Simulation summary

[r2SCAN] YPdSi (Pmmn), (001) surface, ending in Pd over Si and Y: shift of the outer Pd atoms toward the vacuum, relative to the slab midplane = -0.18 angstrom
[r2SCAN] Ag2MnGeS4(110) surface (I-4), terminated by half a plane of AgMn, with S beneath: shift of the outer Ag atoms toward the vacuum, relative to the slab midplane = -0.94 angstrom, shift of the outer Mn atoms toward the vacuum, relative to the slab midplane = -1.52 angstrom